DFT results

the gas-phase protolysis IrF6 + (CH3)2NNH2 → Ir(CH3N(CH3)NH)F5 + HF
functional: ωB97X-D3(BJ)
molar activation entropy from infinitely separated reactants along the doublet reaction path at 1 bar and 298 K: -158.6 J/(mol K)
vibrational zero-point component of Δ‡H on the doublet PES referenced to the separated reactants: -7.1 kJ/mol